First-principles data

- Si substituting for Ru at the coincidence interface of RuAl(110) with Si-terminated 3C-SiC(111), one solute atom per 1.64 nm², matched at 13:20 surface cells, rotated by 16.1°, SiC strained by 0.8% and -1.3%: r²SCAN (remark: not checked against measurements; an idealized interface, with no sites tried inside the SiC; the host has moments that may be an artifact; includes a transfer of charge that parted faces wouldn't have) E_seg at the SiC fracture surface vs. a bulk RuAl substitutional site (negative = bound) -0.64 eV
- Si substituting for Al at the coincidence interface of RuAl(110) with Ti-terminated TiN(111), one solute atom per 1.64 nm², matched at 13:21 surface cells, rotated by 11.3°, TiN strained by 1.7% and -1.2%: r²SCAN (remark: not checked against measurements; an idealized interface, with no sites tried inside the TiN; the conductor would break within itself first) E_seg at the TiN fracture surface vs. a bulk RuAl substitutional site (negative = bound) 3.09 eV
- Cl substituting for Al at the RuAl(110)/Ta-terminated WC-type TaN(0001) coincidence interface, one solute atom per 1.51 nm², matched at 6:10 surface cells, rotated by 24.7°, TaN strained by 1.6% and -0.5%: r²SCAN (remark: not checked against measurements; an idealized interface, with no sites tried inside the TaN; its electronic state is unsure; the host has moments that may be an artifact; may not be fully relaxed; the conductor would break within itself first) E_seg at the TaN fracture surface vs. a bulk RuAl substitutional site (negative = bound) -4.97 eV
- Cl substituting for Ru at the metastable form of the coincidence interface of RuAl(110) with O-terminated α-quartz SiO2(0001), one solute atom per 1.26 nm², matched at 10:6 surface cells, rotated by 0°, SiO2 strained by 1.1% and -1%: r²SCAN (remark: not checked against measurements; an idealized interface, with no sites tried inside the SiO2; the partner has distorted; the clean interface may be only metastable; a lower, rearranged form isn't counted; the host has moments that may be an artifact; the interface was relaxed in a higher electronic state; the conductor would break within itself first; the fracture surfaces are metastable; the bare oxygen-rich face may have a lower form) ΔEFS of a substitutional solute, bulk RuAl site to RuAl fracture surface (negative if bound) -5.45 eV
- Ru_Al substitutional defect at the RuAl(110)/Ti(0001) coincidence-lattice interface, one antisite atom per 1.26 nm², matched at 10:18 surface cells, rotated by 5.3°, Ti strained by -2.2% and -4.2%: r²SCAN (remark: not checked against measurements; an idealized interface, with no sites tried inside the Ti; a lower structure may exist; a lower, rearranged form isn't counted; the conductor would break within itself first) surface segregation energy E_seg^surf relative to the antisite in bulk RuAl, antisite on the RuAl fracture surface (negative if bound) -0.16 eV